## wurtzite AlN (space group P63mc), Ag on Al's site, charge 0, spin 1, about C1 symmetry, nucleus: N with 3 Al at 1.83 to 1.87 Å and 1 Ag at 2.12 Å, 3.49 Å from the atom with the most spin
DD-PBE0 on HSE06 geometries results
isotropic ¹⁴N hyperfine coupling a: 5.44 MHz
axial ¹⁴N hyperfine coupling b (A∥ = a + 2b): 6.10 MHz
quadrupole coupling eQVzz/h of ¹⁴N: 2.47 MHz
net spin on the atom (in its Voronoi cell): 0.265 electrons

## monoclinic gallia, O-site N paired with Ga-site Fe, charge +1, spin 5/2, on the Ga site with 6 O at a mean 2.00 Å and the O site with 3 Ga at a mean 1.87 Å, about Cs symmetry, nucleus: N with 1 O at 1.51 Å, 2 Ga at 1.96 Å and 1 Fe at 2.09 Å, part of the defect, 2.09 Å from the atom with the most spin
r²SCAN on HSE06 geometries results
remark: in a test radical the isotropic part was over 25% off the all-electron value
isotropic ¹⁴N hyperfine coupling a: 10.2 MHz
axial ¹⁴N hyperfine coupling b (A∥ = a + 2b): 1.41 MHz

## wurtzite gallium(III) nitride (space group P63mc), Ga-site Nb, charge 0, spin 1, about C3v symmetry, nucleus: N with 4 Ga at 1.94 to 1.96 Å, 5.07 Å from the atom with the most spin, mean of 3 alike
DD-PBE0 on HSE06 geometries results
isotropic ¹⁴N hyperfine coupling a: 1.18 MHz
axial ¹⁴N hyperfine coupling b (A∥ = a + 2b): 0.11 MHz
quadrupole coupling eQVzz/h of ¹⁴N: -0.04 MHz
net spin on the atom (in its Voronoi cell): 0.004 electrons

## β-trisilicon tetranitride, Si-site Hf paired with Si-site Al, charge 0, spin 1/2, about Cs symmetry, nucleus: N with 3 Si at 1.75 to 1.77 Å, 2.83 Å from the atom with the most spin, mean of 2 alike
DD-PBE0 on HSE06 geometries results
isotropic ¹⁴N hyperfine coupling a: 7.99 MHz
axial ¹⁴N hyperfine coupling b (A∥ = a + 2b): 5.80 MHz
quadrupole coupling eQVzz/h of ¹⁴N: -1.22 MHz
net spin on the atom (in its Voronoi cell): 0.102 electrons